DFT results

formula; space group; functional; remark; result
trigonal PuFeZn2H8; P-3m1; DFT-r2SCAN; -; formation energy -0.13 eV per atom
tetragonal Hf2NbNi; P4/mmm; DFT-r2SCAN; -; "mean Bader charge (Hf) 0.99 e; mean Bader charge (Nb) -0.59 e; mean Bader charge (Ni) -1.39 e"
W2Mn3Si; P63/mmc; DFT-r2SCAN; -; "permittivity at 633 nm (ε1) 3.1; permittivity at 633 nm (ε2) 30"
rhombohedral PaOI; R-3m; r²SCAN+rVV10 shifted to the HSE06 gap; -; "calculated onset above band gap 0.05 eV; onset of direct absorption at 10 per μm 0.88 eV; direct absorption at 589 nm 34 per μm; efficiency of an ideal solar cell 0.5 μm thick by direct absorption 23.2 %"
rhombohedral NaHoS2; R-3m; DFT-r2SCAN; -; formation energy -2.15 eV per atom
rhombohedral Mg3Fe3O8; R-3m; r²SCAN+U; -; "states at the Fermi level per eV per atom of its element (Fe 3d) 0.21; states at the Fermi level per eV per atom of its element (O 2p) 0.22"
orthorhombic TiTa14Nb; Cmmm; DFT-r2SCAN; -; "unscreened plasma energy of free electrons 6.43 eV; least unscreened plasma energy over polarisations 5.97 eV; lowest plasmon 21.51 eV; plasmonic quality −ε1/ε2 at 633 nm 0.74; sunlight absorbed by an opaque piece 32 %; daylight through a 10 nm film 45 %"
orthorhombic BiNiB3O7; Aem2; r²SCAN+U shifted to the HSE06 gap; -; "onset of direct absorption at 1 per μm 4.28 eV; calculated onset above band gap 0.19 eV; onset of direct absorption at 10 per μm 5.38 eV; direct absorption at 589 nm 0.00 per μm; efficiency of an ideal solar cell 0.5 μm thick by direct absorption 0.0 %"
tetragonal TmFe4Al8; I4/mmm; DFT-r2SCAN; -; "nearest neighbours (Fe–Fe) 2.49 Å; nearest neighbours (Fe–Al) 2.51 Å; nearest neighbours (Tm–Al) 2.96 Å"
orthorhombic KMgVF6; Imma; r²SCAN+U; -; net magnetic moment 0.00 μB per atom
triclinic Zr2ON2; P1; DFT-r2SCAN; -; "electrons per atom (filled shells, Zr 4d) 1.9; band centre from the valence band top (filled shells, Zr 4d) -3.21 eV; electrons per atom (filled shells, O 2p) 4.9; band centre from the valence band top (filled shells, O 2p) -4.01 eV; electrons per atom (filled shells, N 2p) 4.2; band centre from the valence band top (filled shells, N 2p) -2.10 eV"
triclinic C11H12ClNO3; P-1; r²SCAN+rVV10; -; "electrons per atom (filled shells, N 2p) 1.8; band centre from the valence band top (filled shells, N 2p) -7.60 eV; electrons per atom (filled shells, Cl 3p) 5.2; band centre from the valence band top (filled shells, Cl 3p) -2.07 eV"
tetragonal LaIrAuGe2; P4/nmm; DFT-r2SCAN; metallic, and in good metals electrons carry most of the heat; "bulk over shear modulus 3.17; longitudinal sound speed 4.05 km/s; transverse sound speed 1.91 km/s; mean sound speed 2.15 km/s; Debye temperature 236 K; minimum lattice thermal conductivity 0.60 W/(m K)"
CoPt5Cu4; P4/mmm; DFT-r2SCAN; -; calculated band gap 0.00 eV
tetragonal Mn5Pd15B; P4/mmm; DFT-r2SCAN; -; volume 14.7 Å³ per atom
rhombohedral Y8P3NS4; R-3m; DFT-r2SCAN; -; "field gradient Vzz (P) -0.61 ×10²¹ V/m²; field gradient's asymmetry (P) 0.05; field gradient Vzz (N) 0.51 ×10²¹ V/m²; field gradient's asymmetry (N) 0.00; quadrupole coupling size (N) 0.253 MHz; highest NQR line (N) 0.189 MHz"